DFT (PBEsol) predicts that YAlWO6 in No. 149 has a calculated Eg^dir of 3.247 eV.
hybrid DFT (HSE06) predicts that PdCoIn2 in No. 225 has a formation energy of -0.42 eV atom⁻¹.
SevenNet-0 (machine-learned potential) gives LiCu2BiS4 in No. 121 (remark: without LO-TO splitting) a highest Γ-point phonon frequency of 323 1/cm.
DFT-LDA gives Hf2AlN MAX phase in P63/mmc a formation energy of -1.33 eV atom⁻¹.
DFT (r2SCAN) predicts that Au2SiSb in No. 166 has a D_calc of 11.20 g/cm³, an average nearest-neighbour interatomic distance of 2.656 Å, a lattice constant a of 3.899 Å, a unit cell dimension c of 18.37 Å and a mean Si-site bond distance (CN = 6) of 2.581 Å.
DFT (r2SCAN) gives SrCaBr2 in No. 166 a softest optical mode frequency at q = 0 (negative if unstable) of 40.57 1/cm.
DFT (r2SCAN) predicts that C6N6O3 in No. 176 has an average ε∞ of 3.040, a directionally averaged long-wavelength refractive index of 1.744 and an extraordinary minus ordinary refractive index of -0.528.
DFT (r2SCAN) predicts that Co2Sn2Si in No. 164 has a formation energy of 0.05 eV atom⁻¹.